SevenNet-l3i5 (machine-learned potential) gives double perovskite OsCuBa₂O₆ (-1.5% biaxial strain in the (001) plane) (remark: doubtful) an elastic strain energy of 1.212 meV/atom and a direction-averaged in-plane stress σip (positive for tension) of -0.734 GPa.

HSE predicts that MgIrSrBa (space group R3m) (+2.4% biaxial strain in the (0001) plane) has a D(E) averaged from about 0.2 eV below to about 0.2 eV above EF of 0.661 states/eV per atom and a Fermi velocity averaged over the Fermi surface of 4.235 10⁵ m/s.

PET-OMat-S (machine-learned potential) predicts that BiPrSe₃ (space group Cmcm) has a heat of formation of -1.09 eV atom⁻¹.

r²SCAN gives CrKCs₂F₆ (space group Fm-3m) a theoretical band gap of 3.56 eV.